Calculated properties

Formula, Symmetry, Case, Functional, Remark, Result
bilayer of WSSe (Se-W-S from the bottom) on MoSSe (Se-Mo-S from the bottom) midway between AbA BaB and AbA CbC stacking, -, "anion positions in capital letters, lowest plane first, strained to remove the lattice mismatch", HSE06-D3(BJ) on r2SCAN+rVV10 geometries, not checked against measurements, electrostatic potential step (vacuum above minus below) -1447.6 mV
ZnEt2 adsorbed on bare β-Si3N4(0001), -, "adsorbed as the whole molecule, 0.67 per square nanometre", rev-vdW-DF2//r2SCAN+rVV10, "not checked against measurements; the surface is metastable, as it has a lower form; at best metastable, as a reacted form is lower in r2SCAN+rVV10", adsorption energy (negative if bound) -0.59 eV
the reaction Hf(N(CH3)2)(Cp)* → Hf(Cp)* + N(CH3)2* on Si-terminated HfSi(210) (axes b < c < a), -, -, rev-vdW-DF2, this method puts whole depositions too far uphill, reaction energy (each species adsorbed separately) 1.02 eV
gaseous Lu(OH)3, -, name: trihydroxolutetium, binary-encounter-Bethe (BEB) theory on Hartree-Fock orbitals with an ωB97M-V threshold, not checked against measurements; Hartree-Fock's electronic state may differ from DFT's, "electron-impact ionization rate coefficient (Maxwellian electrons, kT = 2 eV) 1.3e-16 m³/s; electron-impact ionization rate coefficient (Maxwellian electrons, kT = 3 eV) 1.3e-15 m³/s; electron-impact ionization rate coefficient (Maxwellian electrons, kT = 5 eV) 9.6e-15 m³/s; electron-impact ionization rate coefficient (Maxwellian electrons, kT = 10 eV) 5.5e-14 m³/s"
hydrogen at an interstitial site near the junction of monoclinic-phase ZrO₂(001) and amorphous SiO₂, -, "4.7 Å beyond interface 1 into m-ZrO₂, bonded neighbors 1 O at defect charge +1 and 3 Zr at defect charge -1", r²SCAN, one site in one model; shallow levels aren't counted, stable charge with the Fermi level at the VBM of monoclinic ZrO2 1 e; stable charge with the Fermi level at the CBM of monoclinic ZrO2 -1 e
an adlayer of NH on Ru(10-11), -, 0.93 nm² cell, rev-vdW-DF2, -, work function (1.1 per nm²) 4.89 eV; mean Bader charge per adsorbate (1.1 per nm²) -0.69 e; work function (4.3 per nm²) 4.04 eV; mean Bader charge per adsorbate (4.3 per nm²) -0.69 e; work function (7.6 per nm²) 3.29 eV; mean Bader charge per adsorbate (7.6 per nm²) -0.68 e
the gas-phase dissociative electron attachment e⁻ + TiCl(NH2) → TiCl + NH2⁻, -, -, CCSD(T)//ωB97X-D3(BJ), not checked against measurements, thermochemical threshold energy at 0 K 3.48 eV
clean α-Al₂O₃(0001) slab, -, "surface Al atom (bonded to 5 O; 1.6 Å below the adsorbate-free surface's top heavy atom) beside reacted NbCl5 (split into Cl4Nb (on Al and O) and Cl (on Al)), 0.73 nm⁻² coverage", r2SCAN ΔSCF on r2SCAN+rVV10 geometries, "its lab check passed, but had no case like this; other products may be lower", core-level Al 2p3/2 binding-energy shift (relative to the substrate's own line) 0.65 eV; initial-state part of the Al 2p3/2 shift (relative to the substrate's own line) 0.65 eV; final-state (screening) part of the Al 2p3/2 shift (relative to the substrate's own line) 0.00 eV
non-crystalline In-Ga oxide of metal composition In:Ga = 1:5, -, "O atom (neighbours Ga at 1.83 Å (which has 4 O), Ga at 1.88 Å (4 O), In at 2.09 Å (4 O); 2.98 Å from the defect) at an O vacancy (charge +1; the missing O was bonded to 1 In and 2 Ga; nearest metals Ga at 1.8 Å, In at 2.0 Å, Ga at 2.5 Å, Ga at 3.4 Å and Ga at 3.5 Å)", r²SCAN, a learned potential made the glass, net s spin on the atom (in its PAW sphere) 0.008 electrons; net p spin on the atom (in its PAW sphere) 0.055 electrons
acid hydrolysis of the Si–N bond in the SiCN cluster model Si(NH₂)₃-NHSi(CH₃)₃ by aqueous H₃O⁺, -, "3 added explicit waters, c(etchant) = 1 mol/L, associative path instead of the lowest path located", ωB97M-V/SMD//B3LYP-D4, this method missed its lab check; the vibrations don't confirm a saddle; ωB97M-V's Si-N barriers are far below those from measured etch rates, Gibbs energy barrier at 25 °C (largest rise from the reactants or any minimum reached first) 32.4 kJ/mol
the transition state of the gas-phase ligand exchange WOCl4 + AlH(CH3)2 → WH(O)Cl3 + Al(CH3)2Cl, -, "singlet path, step 2 of 2", ωB97X-D3(BJ), -, Al-Cl distance (bond that the reaction forms) 2.15 Å; Al-Cl Mayer bond order (bond that the reaction forms) 0.96
Al-doped rutile TiO₂ with 2 Al replacing Ti and 1 O vacancy per 8 formula units, -, "pseudomorphic (101) film on SnO₂, lowest-energy arrangement identified, space group P1, parent rutile axes, single-domain constant-strain response at 0 K", LDA, "the same calculation in r2SCAN+rVV10 missed its lab check; the cell is polar, so this may be a frozen ferroelectric's response; r2SCAN+rVV10 missed a lab check of how strain shifts anatase's soft mode; undoped rutile TiO2 comes out much too soft", "polarization induced by 1 MV/cm (normal to the film, in the softer sense) 7.98 μC/cm²; energy density stored at 1 MV/cm (normal to the film, in the softer sense) 4.15 J/cm³"
alpha-quartz SiO2, P3221, "B on Si's site next to N on O's site, charge 0, spin 1, about C1 symmetry", HSE, "the ground state is unsure; HSE06, which gave the structure, may spread the hole too far", net spin on all the B atoms -0.02 electrons; net spin on all the N atoms 1.75 electrons; net spin on all the O atoms 0.25 electrons; net spin on all the Si atoms 0.02 electrons
"aqueous conversion of [Co(C3H2O4)(H2O)4] (octahedral, quartet, ligand bound by 2 carboxyl O) to [Co(C3H2O4)(H2O)3] (trigonal bipyramidal, quartet, ligand bound by 2 carboxyl O)", -, "balanced by liquid water; ligand, in any protonation state: malonate", r2SCAN-D4/SMD//B3LYP-D4 with no outer waters, not checked against measurements, standard Gibbs energy change at 25 °C 9.9 kJ/mol
Y-doped wurtzite Ga₀.₇₅Sc₀.₂₅N with Y on 4.17% of cation sites, -, "no applied stress, one SQS realization with cell contents Ga₃₄Sc₁₂Y₂N₄₈", r²SCAN, not checked against measurements, electromechanical coupling kt² 8.3 %
O-loss channel forming O₂⁻ in DEA to gaseous O₃, -, parent molecule: ozone, r2SCAN-D4//ωB97X-D3(BJ), not checked against measurements, thermochemical threshold energy at 0 K 0.67 eV
"Ti-substituted Pbca HfO₂ (antipolar orthorhombic), Ti/(all cations) = 18.8%", -, "no applied stress, one SQS realization with cell contents Hf₂₆Ti₆O₆₄", r2SCAN+rVV10, not checked against measurements, shortest edge of the pseudocubic cell 4.934 Å; middle edge of the pseudocubic cell 5.003 Å; longest edge of the pseudocubic cell 5.171 Å
polar orthorhombic (Pca21) ZrO₂ with Gd on 12.5% of the cation sites and compensating vacancies on 3.12% of the O sites, -, "(111) film, +2% biaxial strain, one Zr₂₈Gd₄O₆₂ SQS", GGA-PBEsol, not checked against measurements; the polar phase is strongly distorted; a more distorted form of the stress-free polar phase is lower, mean optical permittivity 5.30
an isolated pair of neutral Na and Zr atoms, -, "lowest electronic state found, relative to the separate atoms", scalar-relativistic MP2, not checked against measurements, interaction energy (0.3 Å apart) 3396.3 eV; interaction energy (0.35 Å apart) 2317.7 eV; interaction energy (0.4 Å apart) 1650.5 eV; interaction energy (0.45 Å apart) 1215.8 eV; interaction energy (0.5 Å apart) 911.1 eV; interaction energy (0.6 Å apart) 511.8 eV
"NH₂/H-terminated Si(100)-(2×1) (one of each per dimer, all NH₂ on the same side of the dimer row)", -, "Cl atom (bonded to Mo; one of 2 alike) of intact adsorbed MoO2Cl2, 0.85 nm⁻² coverage", r2SCAN+rVV10, "at best metastable, as a reacted form is lower", bond length Cl-Mo 2.42 Å; height above the adsorbate-free surface's top heavy atom 1.5 Å
the gas-phase reaction MoOF4 + SiH3OSiOSiH3 → MoO(SiF(OSiH3)2)F3, -, "second reactant: a molecular model of a twofold Si, which is a silylene; surface modeled: silica", ωB97X-D3(BJ), -, reaction entropy at 298 K and 1 bar -164.4 J/(mol K); zero-point contribution to the reaction enthalpy 6.9 kJ/mol
Mo substituting for one Ir atom at a depth of 0.6 Å in Si-terminated IrSi(011), -, "shortest axis b, longest axis c", rev-vdW-DF2, -, height of Mo above the clean surface's top atoms -0.22 Å; displacement of Mo from the lattice site 0.39 Å; distance from Mo to the nearest Si 2.41 Å; distance from Mo to the nearest Ir 2.61 Å; Bader charge of Mo 0.38 e; largest displacement of a host atom 0.29 Å
bare Mo(110), -, "reaction [C2H5O]* + Hf(NMe2)4 → NMe2* + [C2H5O]Hf(NMe2)3 (Hf(NMe2)4 = tetrakis(dimethylamido)hafnium) at a full inhibitor layer of ethanol (bound by EtOH → C2H5O* + ½ H2; 5.9 per nm²), less one molecule per cell,, 1.54 nm² cell, gas at 10 Pa", transition-state theory on rev-vdW-DF2//r2SCAN+rVV10, "not checked against measurements; from a constrained structure, not a true saddle; the reference layer relaxed to a lower form; the separated products may be too high; the top may be a constrained point on the way into the layer; with estimated vibrations", "log10 of the net rate per site in s⁻¹, ignoring competing reactions (150 °C) -30.7; log10 of the net rate per site in s⁻¹, ignoring competing reactions (250 °C) -26.0; log10 of the net rate per site in s⁻¹, ignoring competing reactions (350 °C) -22.8"
(101̄0) surface of AlN with one OH bonded to each outermost aluminum atom and one H to each outermost nitrogen atom, -, "etch step *Al + *OH + HF(g) → *Al-F + H2O(g) (HF turning OH into H2O), 0.93 nm² supercell", transition-state theory on rev-vdW-DF2//r2SCAN+rVV10, "not checked against measurements; the surface is metastable, as it has a lower form", "log10 of the rate of crossing the barrier in s⁻¹ (from the gas at 1 Torr, per free site, 600 °C) 4.3; log10 of the rate constant of crossing the barrier in s⁻¹ (from the adsorbed state, 25 °C) 7.8; log10 of the rate constant of crossing the barrier in s⁻¹ (from the adsorbed state, 250 °C) 9.7; log10 of the rate constant of crossing the barrier in s⁻¹ (from the adsorbed state, 600 °C) 10.7"
molybdenite (molybdenum disulfide), P6₃/mmc, "nearest-neighbor Hᵢ–O(S) pair, 2H polytype, at the measured lattice, charge +1, C3v symmetry, local vibrational mode: the 2nd highest of 3, a bend or wag of H across its bond to O, 2-fold degenerate", r²SCAN, -, harmonic wavenumber 787 cm-1; harmonic wavenumber (D in place of the defect's H) 605 cm-1; harmonic wavenumber (¹⁸O in place of ¹⁶O at the defect's O) 781 cm-1
underdense amorphous InGaZnO₄ of density 4.75 g/cm³, -, "In atom (with a share of the trapped electrons; neighbours O at 2.13, 2.15 and 2.16 Å; nearest metal Zn at 2.51 Å; 2.85 Å from the defect) at interstitial H (charge -1; as a hydroxyl; nearest metals Ga at 2.4 Å, In at 2.5 Å, Zn at 2.7 Å, In at 2.9 Å and In at 3.0 Å)", r²SCAN, "a learned potential made the glass; metals trap two of the electrons, and in HSE06 such forms are almost never as stable as charge +1", gain of s electrons in the atom's sphere (relative to the same atom without the defect) 0.17
tetragonal Os₂Al₃, I4/mmm, "antisite mixing between the sublattices, long-range order parameter 0.75, where 1 is ordered and 0 random, begun with parallel moments, atoms at rest, averaged over directions", PBEsol + Kubo-Greenwood, "not checked against measurements; the true value may be far higher, owing to localization; spin-orbit coupling, which is left out, would probably raise it", residual resistivity of one spin channel alone (spin parallel to the starting moments) 690 μΩ cm; residual resistivity of one spin channel alone (spin antiparallel to the starting moments) 710 μΩ cm
gas-phase reaction W(OEt)6 → WH(OEt)5 + MeCHO, -, -, transition-state theory on ωB97M(2)//PBE0-D3(BJ), not checked against measurements, log10 of the high-pressure rate constant in s⁻¹ (200 °C) -12.1; log10 of the high-pressure rate constant in s⁻¹ (300 °C) -7.7; log10 of the high-pressure rate constant in s⁻¹ (400 °C) -4.6
CH₂ on clean monoclinic ZrO₂(1̄11), -, "adsorbed as the whole molecule, 0.75 per square nanometre", r2SCAN+rVV10, -, deformation energy of the surface 0.62 eV; deformation energy of the adsorbate 0.20 eV; interaction energy of the deformed adsorbate and surface -3.78 eV; nonlocal dispersion term of the adsorption energy -0.12 eV; zero-point energy change on adsorption 0.25 eV; highest harmonic wavenumber of the adsorbate 3097 cm-1
one Al atom on free-standing pristine monolayer 1H-NbS2, -, -, RPBE on rev-vdW-DF2 geometries, the same calculation in r2SCAN+rVV10 missed its lab check, "binding energy (at its deepest site, against the free atom, positive if bound) 3.29 eV; energy relative to the free atom (at the transition state for passing through) -0.54 eV"
fluorite-type cobalt disilicide, Fm3̄m, "cobalt-vacancy-assisted migration of cobalt-site tantalum, path: the lowest for long-range travel", r²SCAN, not checked against measurements, lowest principal value of the saddle's elastic dipole less the ground state's orientation average (positive if it expands the crystal) -2.6 eV; middle principal value of the saddle's elastic dipole less the ground state's orientation average (positive if it expands the crystal) 8.9 eV; highest principal value of the saddle's elastic dipole less the ground state's orientation average (positive if it expands the crystal) 16.4 eV
GeBr₃⁺ formation from gas-phase GeBr₄ (e⁻ + GeBr₄ → GeBr₃⁺ + Br + 2e⁻), -, -, B2GP-PLYP-D3(BJ)//ωB97X-D3(BJ), not checked against measurements, thermochemical threshold energy at 0 K 11.13 eV